DFT results

PBEsol run on BiSi2NbO8 (I-4m2), fluorine substituting for oxygen (2-fold site), 1 of 24 replaced (remark: doubtful) finished: substitutional energy = 0.44 eV
PBEsol run on PbSnOF2 (Pmmn), (100) surface, d_slab = 15.9 Å finished: surface energy γ = 0.29 J m⁻²
LDA run on β-silicon nitride, oxygen substituting for nitrogen (site 1 of 2), 1 of 24 replaced finished: calculated largest spacing between adjacent energy levels near the Fermi level = 3.911 eV, calculated ε(lowest unoccupied) − ε(highest occupied) = 0.000 eV; vs lab value: undoped Si3N4 (amorphous): band gap 5.0 eV (298 K)
PBEsol+D3(BJ) run on Ga2S2Se (Imm2), (100) surface, d_slab = 3.7 Å (remark: doubtful: it includes the strain energy of another functional's geometry) finished: surface energy γ = 0.52 J m⁻²
PBEsol run on SnSiO4 (C2221) finished: a-axis lattice constant = 7.208 Å, lattice constant b = 7.238 Å, c = 7.474 Å, ρ_calc = 3.591 g/cc, mean distance to the closest neighbouring atom = 1.688 Å, shortest interatomic contact = 1.636 Å
PBEsol run on ordered BaZr0.5Ti0.5O3 (P4mm), tin substituting for titanium, 1 of 4 replaced finished: a-axis lattice constant = 5.786 Å, c = 4.155 Å, ⟨d_NN⟩ (dopant site, 5-fold coordination) = 2.064 Å, relative change in mean atomic volume = 0.735 %
LDA run on Li2BiNbO6 (R-3), (11-20) surface, d_slab = 7.7 Å finished: mean distance to the closest neighbouring atom = 1.916 Å, slab thickness between the outermost nuclei = 6.957 Å, shortest interatomic contact = 1.766 Å
PBE+D3(BJ) run on bcc indium, (111) surface, d_slab = 18.7 Å finished: work function = 3.75 eV; vs lab value: In (I4/mmm): work function 4.2 eV
MACE-MPA-0 (machine-learned potential) run on GeSc2SeTe3 (Imm2) finished: volume per atom = 28.6 Å3/atom
PBE+D2 run on 2H-MoS2 (P63/mmc), P substituting for S, under +1.5% of biaxial strain in the (0001) plane, 1 in 16 (remark: doubtful: it includes the strain energy of another functional's geometry) finished: substitutional energy = 1.67 eV
r2SCAN run on tetragonal LaVO4 (I41/amd), (110) surface, 5.3 Å film finished: mean distance to the closest neighbouring atom = 1.825 Å, slab thickness between the outermost nuclei = 4.512 Å, shortest interatomic contact = 1.684 Å
LDA run on GeBi2Te4 (R-3m), antimony substituting for tellurium (3-fold site), 1 of 16 replaced finished: calculated largest spacing between adjacent energy levels near the Fermi level = 0.431 eV, calculated ε(lowest unoccupied) − ε(highest occupied) = 0.000 eV; vs lab value: undoped GeBi2Te4 (R-3m): band gap 0.2 eV (0 K)
PBE+D3(BJ) run on YTaSe6 (Pm) finished: calculated band gap = 0.00 eV
HSE06@PBE run on ordered W0.5Mo0.5Se0.5S0.5Te, 2D sheet (remark: doubtful) finished: E_vac − E_VBM = 5.78 eV
PBE run on In5GaTe6, 2D sheet (remark: doubtful: it includes the strain energy of another functional's geometry) finished: mixing energy relative to isostructural GaTe and InTe sheets = 5.384 meV atom⁻¹
PBEsol run on titanium orthosilicate (Cmmm) finished: a-axis lattice constant = 6.239 Å, lattice constant b = 6.294 Å, c = 2.786 Å